First-principles data

Within r2SCAN meta-GGA, an O atom (bonded to 3 Ga; 2.56 Å from the defect) at interstitial H (charge -1; as H on metal; nearest metals Zn at 1.7 Å, Ga at 1.7 Å, Ga at 3.1 Å, Ga at 3.4 Å and Zn at 3.5 Å) in amorphous In-Ga-Zn oxide (In:Ga:Zn = 2:2:1) (remark: such values missed their lab check; a learned potential made the glass; usually not the lowest form at this charge) is found to have a nuclear quadrupole coupling constant C_Q of ¹⁷O of 6.49 MHz and an EFG asymmetry parameter η of 0.26.